Y2AlAg [Fm-3m]
functional: r²SCAN
density of states within about 0.2 eV of the Fermi level: 0.624 states/eV per atom
mean Fermi velocity: 3.347 10⁵ m/s
Drude plasma energy (mean over directions): 3.098 eV
resistivity times mean free path, ρλ (mean over directions): 20.91 10⁻¹⁶ Ω m²

CdAl4P4Te [R3m]
functional: SevenNet-0 (machine-learned potential)
lowest optical phonon at the zone centre (negative if imaginary): 30.64 cm⁻¹

MgIn2Se4 (magnesium indium selenide) [I-42m], -0.8% (110) biaxial strain
functional: PET-MAD-S 1.6 (machine-learned potential)
remark: without LO-TO splitting
top optical phonon: 292 cm⁻¹

Ni3Al (trinickel aluminide) [Fm-3m]
functional: rev-vdW-DF2
remark: without LO-TO splitting
top optical phonon: 322 cm⁻¹